DFT results

compound	space group	system	method	remark	result
Rh	Fm-3m	free-standing 3.08 nm thick (111) film, 14 atomic layers, with 8 O atoms/nm² adsorbed in an ordered layer on the top face	PBEsol on rescaled r²SCAN geometries	-	DOS(E_F) normalised by the number of atoms in the conductor 1.29 states/(eV atom)
Ti48Si12C40 (amorphous)	-	quenched from the melt	LDA on PBEsol geometries	some light atoms bonded to each other; a learned potential made the glass	total DOS per atom at the Fermi energy 0.48 states/(eV atom)